{"formula": "pristine Ru(0001)", "case": "tetrakis(ethylmethylamido)hafnium adsorbed on a full inhibitor layer of aniline (bound by aniline → C6H6N* + ½ H2; 1.9 per nm²), 1.57 nm² cell, gas at 10 Pa", "xc": "transition-state theory on r2SCAN+rVV10", "remark": "not checked against measurements; with estimated vibrations", "log10(equilibrium coverage) of the molecularly adsorbed species at 250 °C, as a fraction of sites and with reactions neglected": -5.9}
{"formula": "bare TiN(100)", "case": "MoCl5 adsorbed on a full inhibitor layer of CF3COOH (bound by CF3COOH → C2O2F3* + ½ H2; 5.6 per nm²), 1.78 nm² cell, gas at 10 Pa", "xc": "transition-state theory on optB88-vdW//r2SCAN+rVV10", "remark": "not checked against measurements; with estimated vibrations", "log10(equilibrium coverage) of the molecularly adsorbed species at 400 °C, as a fraction of sites and with reactions neglected": -10.3}
{"formula": "amorphous HfO₂ surface with an OH density of 6.7 nm⁻²", "case": "HfCl4 adsorbed on a full inhibitor layer of ethanol (bound by EtOH + OH* → C2H5O* + H2O; 5.9 per nm²), 1.19 nm² cell, gas at 10 Pa", "xc": "transition-state theory on ωB97M-V//r2SCAN+rVV10", "remark": "not checked against measurements; one patch of a glass that a learned potential made; with estimated vibrations", "log10(equilibrium coverage) of the molecularly adsorbed species at 250 °C, as a fraction of sites and with reactions neglected": -7.3}
{"formula": "bare W(110)", "case": "tricarbonyl(cycloheptatriene)molybdenum adsorbed on a full inhibitor layer of acetylacetone (enol) (bound by Hacac → C5H7O2* + ½ H2; 2.7 per nm²), less one molecule per cell,, 1.48 nm² cell, gas at 10 Pa", "xc": "transition-state theory on r2SCAN+rVV10", "remark": "not checked against measurements; with estimated vibrations", "log10(equilibrium coverage) of the molecularly adsorbed species at 250 °C, as a fraction of sites and with reactions neglected": 0.0}
{"formula": "pristine Cu(111)", "case": "bis(ethylcyclopentadienyl)ruthenium adsorbed on a full inhibitor layer of ethanol (bound by EtOH → C2H5O* + ½ H2; 4.7 per nm²), 1.48 nm² cell, gas at 10 Pa", "xc": "transition-state theory on optB88-vdW//r2SCAN+rVV10", "remark": "not checked against measurements; with estimated vibrations", "log10(equilibrium coverage) of the molecularly adsorbed species at 250 °C, as a fraction of sites and with reactions neglected": -8.0}
{"formula": "amorphous Al2O3 with 7.2 OH per nm²", "case": "bis(dimethylamino)dimethylsilane adsorbed, 1.11 nm² cell, gas at 10 Pa", "xc": "transition-state theory on rev-vdW-DF2//r2SCAN+rVV10", "remark": "not checked against measurements; one patch of a glass that a learned potential made; the slab has a lower form", "log10(equilibrium coverage) of the molecularly adsorbed species at 250 °C, as a fraction of sites and with reactions neglected": -6.0}
{"formula": "hydroxylated m-ZrO₂(1̄11) with 4.5 bridging OH/nm²", "case": "H2O adsorbed on a full inhibitor layer of butanethiol (bound by BuSH + OH* → C4H9S* + H2O; 3.0 per nm²), 1.33 nm² cell, gas at 10 Pa", "xc": "transition-state theory on rev-vdW-DF2//r2SCAN+rVV10", "remark": "r2SCAN+rVV10 missed its lab check on layers' densities and losses", "log10(equilibrium coverage) of the molecularly adsorbed species at 250 °C, as a fraction of sites and with reactions neglected": -4.9}
{"formula": "amorphous SiO2 with 4.1 OH per nm²", "case": "dichlorobis(cyclopentadienyl)hafnium adsorbed on a full inhibitor layer of (dimethylamino)trimethylsilane (bound by SiMe3(NMe2) + H* → SiC3H9* + C2H7N; 2.8 per nm²), less one molecule per cell,, 1.45 nm² cell, gas at 10 Pa", "xc": "transition-state theory on HSE06-D3(BJ)//r2SCAN+rVV10", "remark": "not checked against measurements; one patch of a glass that a learned potential made; the slab has a lower form; with estimated vibrations", "log10(equilibrium coverage) of the molecularly adsorbed species at 250 °C, as a fraction of sites and with reactions neglected": -5.5}
{"formula": "pristine Mo(110)", "case": "butyl(dimethylamino)dimethylsilane adsorbed, 1.12 nm² cell, gas at 10 Pa", "xc": "transition-state theory on optB88-vdW//r2SCAN+rVV10", "remark": "not checked against measurements; crowded by its periodic images", "log10(equilibrium coverage) of the molecularly adsorbed species at 250 °C, as a fraction of sites and with reactions neglected": -1.4}
{"formula": "(0001) surface of β-Si₃N₄ with 6.0 OH and 6.0 NH groups per square nanometre", "case": "(2,4-dimethylpentadienyl)(ethylcyclopentadienyl)ruthenium adsorbed, 1.50 nm² cell, gas at 10 Pa", "xc": "transition-state theory on r2SCAN+rVV10", "remark": "not checked against measurements; the slab has a lower form", "log10(equilibrium coverage) of the molecularly adsorbed species at 250 °C, as a fraction of sites and with reactions neglected": -5.3}
{"formula": "Cu₂O(100) with 5.6 bridging OH/nm² (model of native copper oxide)", "case": "bis(ethylcyclopentadienyl)ruthenium adsorbed on a full inhibitor layer of butylphosphonic acid (bound by BuPO3H2 + OH* → PC4H10O3* + H2O; 5.6 per nm²), 1.43 nm² cell, gas at 10 Pa", "xc": "transition-state theory on rev-vdW-DF2//r2SCAN+rVV10", "remark": "not checked against measurements; crowded by its periodic images; with estimated vibrations", "log10(equilibrium coverage) of the molecularly adsorbed species at 250 °C, as a fraction of sites and with reactions neglected": -10.8}
{"formula": "amorphous TiO₂ surface with an OH density of 4.1 nm⁻²", "case": "tricarbonyl(trimethylenemethane)ruthenium adsorbed on a full inhibitor layer of (dimethylamino)trimethylsilane (bound by SiMe3(NMe2) + H* → SiC3H9* + C2H7N; 3.4 per nm²), less one molecule per cell,, 1.46 nm² cell, gas at 10 Pa", "xc": "transition-state theory on rev-vdW-DF2//r2SCAN+rVV10", "remark": "not checked against measurements; one patch of a glass that a learned potential made; with estimated vibrations", "log10(equilibrium coverage) of the molecularly adsorbed species at 250 °C, as a fraction of sites and with reactions neglected": -9.5}